Within r²SCAN, dilute-limit Ru incorporation in W (tungsten) (remark: it replaces W) is found to have a dissolution energy from the elemental solute of 0.96 eV, a solution energy at the solubility limit of 1.02 eV, a volume change of the host lattice of -1.9 Å³ per solute atom and a strongest solute–vacancy binding energy among neighboring sites of 0.57 eV.
Within r²SCAN, a dilute Ba solute in purple plague (AuAl2) in Fm-3m (remark: it replaces Al; with a chemical potential of -0.63 eV for the replaced atom) is found to have a dissolution energy from the elemental solute of 2.60 eV.
A dilute Si solute in W2C in P-31m was studied in r²SCAN (remark: it replaces W; with a chemical potential of 0.0 eV for the replaced atom), where its dissolution energy from the elemental solute equals 1.95 eV.
A dilute nitrogen-for-selenium substitution (N_Se) in SeZr3 in Pnma was studied in r²SCAN (remark: with a chemical potential of -3.17 eV for the replaced atom), where its dissolution energy from the elemental solute equals -1.63 eV.
Dilute-limit V incorporation in AsCoNb in Pnma was studied in r²SCAN (remark: it replaces Nb; with a chemical potential of -1.17 eV for the replaced atom), where its dissolution energy from the elemental solute equals -0.77 eV.
A dilute In solute in θ-TaN in P-6m2 was studied in r²SCAN (remark: it replaces Ta; with a chemical potential of -1.59 eV for the replaced atom), where its dissolution energy from the elemental solute equals 3.84 eV.
Within r²SCAN, dilute-limit Fe incorporation in Co2Ga4Mn in P4/mmm (remark: it replaces Co; with a chemical potential of -0.31 eV for the replaced atom) is found to have a dissolution energy from the elemental solute of 0.00 eV.
Within r²SCAN, a dilute Rh solute in Ti3O in P-31c (remark: it replaces Ti; with a chemical potential of -0.14 eV for the replaced atom) is found to have a dissolution energy from the elemental solute of 0.39 eV.
Within r²SCAN, a dilute Au solute in YSi2 in P6/mmm (remark: it replaces Si; with a chemical potential of 0.0 eV for the replaced atom) is found to have a dissolution energy from the elemental solute of -1.86 eV.
Within r²SCAN, dilute-limit Sn incorporation in CuZr2 in I4/mmm (remark: it replaces Cu; with a chemical potential of -0.38 eV for the replaced atom) is found to have a dissolution energy from the elemental solute of -0.63 eV.
Within r²SCAN, dilute-limit Mn incorporation in α-IrSn4 (remark: it replaces Sn; with a chemical potential of 0.0 eV for the replaced atom) is found to have a dissolution energy from the elemental solute of -0.15 eV.
Dilute-limit Ta incorporation in ε-Cu3Sn in Pmmn was studied in r²SCAN (remark: it replaces Sn; with a chemical potential of 0.0 eV for the replaced atom), where its dissolution energy from the elemental solute equals 1.07 eV.
A dilute Ge solute in CaIrO3 in Cmcm was studied in r²SCAN (remark: it replaces Ir; with a chemical potential of -0.12 eV for the replaced atom), where its dissolution energy from the elemental solute equals -2.79 eV.
Within r²SCAN, dilute-limit Bi incorporation in L12 titanium trialuminide in Pm-3m (remark: it replaces Al; with a chemical potential of -0.22 eV for the replaced atom) is found to have a dissolution energy from the elemental solute of 2.75 eV.
Within r²SCAN, dilute-limit Au incorporation in AlCTi2 MAX phase (remark: it replaces Al; with a chemical potential of -0.83 eV for the replaced atom) is found to have a dissolution energy from the elemental solute of -0.49 eV.
Dilute-limit Sn incorporation in MoRu3 in P-6m2 was studied in r²SCAN (remark: it replaces Ru; with a chemical potential of -0.04 eV for the replaced atom), where its dissolution energy from the elemental solute equals 0.17 eV.